DFT results

According to DFT-r2SCAN, monoclinic ordered Na0.5Li0.5N3 in P2/m has a hole effective mass (harmonic mean over directions) of 2.010 mₑ and a LiN3–NaN3 mixing energy (C2/m endmembers as reference) of 13.68 meV per atom.
At the DFT-PBEsol level, Zr4Au4Al3Ga in P-43m shows a hole effective mass (harmonic mean over directions) of 0.261 mₑ, a G_VRH of 56.25 GPa, an E_VRH of 147.3 GPa, a Γ-point frequency of the computational cell's topmost phonon branch of 295.2 cm-1, a ZrAuGa–ZrAuAl mixing energy (F-43m endmembers as reference) of -0.079 meV per atom and a Voigt-Reuss-Hill Poisson ratio ν_VRH of 0.309.
At the r²SCAN+rVV10 level, ScTaCo2Bi2 in Pmn21 (remark: doubtful) shows a hole effective mass (harmonic mean over directions) of 0.633 mₑ.
At the DFT-HSE06 level, monoclinic ordered Ag2Al0.5Ga0.5BS4 in C2 shows a hole effective mass (harmonic mean over directions) of 0.865 mₑ and an Ag2GaBS4–Ag2AlBS4 mixing energy (I-4 endmembers as reference) of -0.033 meV per atom.
At the mBEEF level, orthorhombic ordered Sr0.5Ca0.5Se1.5S0.5 in Aem2 shows a hole effective mass (harmonic mean over directions) of 0.503 mₑ and a SrCaSe4–SrCaS4 mixing energy (P4/nbm endmembers as reference) of 11.09 meV per atom.
At the DFT (LDA) level, PbSn4S5 in I4 shows a hole effective mass (harmonic mean over directions) of 0.215 mₑ.
According to mBJ, monoclinic NaLiMgTe2 in Cm has a hole effective mass (harmonic mean over directions) of 0.852 mₑ.
At the DFT-PBEsol level, monoclinic AlGaGe2O7 in Cc (remark: doubtful) shows a hole effective mass (harmonic mean over directions) of 4.316 mₑ.
At the rev-vdW-DF2 level, Al3GaTeSeS2 in Cm (remark: doubtful) shows a hole effective mass (harmonic mean over directions) of 0.292 mₑ.
According to DFT-r2SCAN, monoclinic Sr2LaTaO6 in C2/m has a hole effective mass (harmonic mean over directions) of 3.226 mₑ, a G_VRH of 49.01 GPa, an E_VRH of 131.2 GPa, a Voigt-Reuss-Hill Poisson ratio ν_VRH of 0.338, a speed of sound (longitudinal, polycrystalline) of 5.574 km s⁻¹ and a polycrystalline transverse sound velocity of 2.756 km s⁻¹.
According to MS0, monoclinic Rb2Cd2OSe2 in C2/m has a hole effective mass (harmonic mean over directions) of 0.676 mₑ.
According to DFT-r2SCAN, orthorhombic ordered In0.8Al0.2P0.6As0.4 in Imm2 has a hole effective mass (harmonic mean over directions) of 0.174 mₑ.
According to r²SCAN+D4, La3LuO6 in Cm (remark: doubtful) has a hole effective mass (harmonic mean over directions) of 2.736 mₑ.
At the mBEEF level, orthorhombic ordered GeSe0.5Te0.5 in Pmc21 shows a hole effective mass (harmonic mean over directions) of 0.531 mₑ.
According to DFT (LDA), Mg2ZnCdS4 in Cm has a hole effective mass (harmonic mean over directions) of 0.525 mₑ.
According to r²SCAN-L, a sheet of SnH2F2 in P21 (1 layer) has a hole effective mass (harmonic mean over directions) of 2.399 mₑ.